Crystal & Symmetry & System & Method & Computed energy gap [eV] & observed \\
\hline
Fr₃RbCu₄ & Pmmm & - & DFT-HSE06 & 0.00 & - \\
NbP₂ & C2/m & under biaxial strain of +2% in the (001) plane & HSE03 & 0.00 & - \\
As₄GeS₈ & F4̄3m & at p = 3 GPa & DFT-HSE06 & 1.50 & - \\
MnAg₂Ga & P4/mmm & with the lattice vectors of MnCu₂Ga & DFT-r2SCAN & 0.00 & - \\
BaCu₂TiS₄ & I222 & at p = 4.5 GPa & AM05 & 0.44 & - \\
W₂VSe₆ & Cm & - & rev-vdW-DF2 & 0.00 & - \\
C₆H₁₄N₄O₄S₂ & P1̄ & - & r2SCAN+D4 & 2.70 & - \\
CsICl₆ & R3̄ & under biaxial strain of -4.5% in the (0001) plane & PBEsol+D3(BJ) & 2.24 & - \\
As₂SO₂ & C2 & under biaxial strain of +4.5% in the (001) plane & HSE06+D3 & 3.56 & - \\
Ca₂PbCl₆ & P3̄1m & - & r2SCAN+D3(BJ) & 4.45 & - \\
B2 VRu & Pm3̄m & [111] axis strained uniaxially by -1.2% & DFT-HSE06 & 0.00 & unstrained VRu (CsCl type, Pm-3m): band gap = 0 eV (a metal, no gap) \\
SrPdSb2O6 & R3 & on the lattice of SrPdBi2O6 & DFT-HSE06 & 1.71 & - \\
ScGe2InTe5 & P3m1 & on the lattice of ScGe2BiTe5 & GW (G₀W₀@HSE06) & 0.43 & - \\
RuCoCuAl & P4mm & +6.75% shear deformation between [001] and [110] & PBEsol+DMFT & 0.00 & - \\
Na₃CrH₆ & C2/m & - & HSEsol & 4.30 & - \\
In4Al2P3Sb2As & R3 & -1.5% biaxial strain in the (10-10) plane & evGW@r2SCAN & 0.50 & - \\
Sr₂Ti₂Sb₂OF₂ & I4/mmm & under biaxial strain of +2% in the (001) plane & TPSS & 0.00 & - \\
ordered Sn₀.₅Ge₀.₅O & P4/nmm & - & vdW-DF-cx & 0.18 & - \\
Y₃SiN & Cmcm & - & TM & 0.00 & - \\
CaRuC & P4/nmm & at p = 6 GPa & DFT-HSE06 & 0.00 & - \\
In₃AlNAs₃ & P3m1 & under biaxial strain of +1.2% in the (0001) plane & r2SCANh & 0.22 & - \\
Pt₄HgCu₅ & P4/mmm & - & MN12-SX & 0.00 & - \\
Na3ClI2 & Imm2 & - & DFT-HSE06 & 4.58 & - \\
Heusler FeCo₂Ge & Fm3̄m & under biaxial strain of -1% in the (001) plane & PBEsol+SOC & 0.00 & - \\
In₃Al₂Sb₃As₂ & Cm & at p = 2 GPa & DFT-HSE06 & 1.01 & - \\
GaAl₄N₂As₃ & I4̄m2 & at p = 6 GPa & vdW-DF-cx & 0.00 & - \\
TiW2TaCo8 & P3m1 & - & v2-sregTM & 0.00 & - \\
As8Te3 & R-3m & - & DFT-r2SCAN & 0.00 & - \\
Zr₃Pd₄Si₄ & Immm & - & DFT-HSE06 & 0.00 & - \\
Ti₂Nb₂FeAl₇ & Imm2 & - & DFT-r2SCAN & 0.00 & - \\
Zr2GeSiO8 & I-4 & - & MS2 & 4.45 & - \\
Cd₃Be₂Se₅ & Imm2 & - & mBEEF & 1.96 & - \\